Task: estimate the r²SCAN+rVV10 result for the neutral oxygen vacancy (site 3 of 4) in monazite-type CaSO4 (24-atom host supercell, chemical potentials taken from the elemental phases).
Answer: formation enthalpy 3.07 eV

Q: What does DFT-r2SCAN give for the neutral cadmium vacancy in In2CdSe4 (I-42m) (periodic cell with 28 atoms) (remark: doubtful: the cell, or its vacuum, may be too small for this result)?
A: The mean outward NN displacement Δr around the defect is 0.225 Å and the maximum displacement of a host atom from its unrelaxed position is 0.672 Å.